First-principles data

Within DFT (r2SCAN), Pt replacing Si in 3C-SiC (defect charge of +2) is found to have a Pt off-site displacement Δr of 0.01 Å.